Within r2SCAN meta-GGA, one fluorine atom captured by a single vacancy in zirconium (P6$_3$/mmc) (vacancies in equilibrium, under 1 bar each of HF and H2, if no compound forms) (remark: not checked against measurements) is found to have a base-10 logarithm of the solid solubility of fluorine at 100 °C in atoms per matrix atom of -7.2, a base-10 logarithm of the solid solubility of fluorine at 400 °C in atoms per matrix atom of -5.6 and a base-10 logarithm of the solid solubility of fluorine at 800 °C in atoms per matrix atom of -4.8.
A $\mathrm{F_{i}}$ center in molybdenum monocarbide (P$\bar{6}$m2) (under 1 bar of F2, if no compound forms) was studied in RPBE on rescaled r2SCAN geometries (remark: not checked against measurements), where its base-10 logarithm of the solid solubility of fluorine at 100 °C in atoms per matrix atom equals -41.2, its base-10 logarithm of the solid solubility of fluorine at 400 °C in atoms per matrix atom equals -24.7 and its base-10 logarithm of the solid solubility of fluorine at 800 °C in atoms per matrix atom equals -17.0.
A $\mathrm{F_{i}}$ center in vanadium disilicide (P6$_2$22) (under 1 bar of F2, if no compound forms) was studied in RPBE on rescaled r2SCAN geometries (remark: not checked against measurements), where its base-10 logarithm of the solid solubility of fluorine at 100 °C in atoms per matrix atom equals -28.5, its base-10 logarithm of the solid solubility of fluorine at 400 °C in atoms per matrix atom equals -17.8 and its base-10 logarithm of the solid solubility of fluorine at 800 °C in atoms per matrix atom equals -12.8.
A $\mathrm{F_{i}}$ center in pentatitanium trisilicide (P6$_3$/mcm) (under 1 bar each of HF and H2, if no compound forms) was studied in RPBE on rescaled r2SCAN geometries (remark: not checked against measurements; beyond the dilute limit, so only a formal value), where its base-10 logarithm of the solid solubility of fluorine at 100 °C in atoms per matrix atom equals 5.4, its base-10 logarithm of the solid solubility of fluorine at 400 °C in atoms per matrix atom equals 0.7 and its base-10 logarithm of the solid solubility of fluorine at 800 °C in atoms per matrix atom equals -1.4.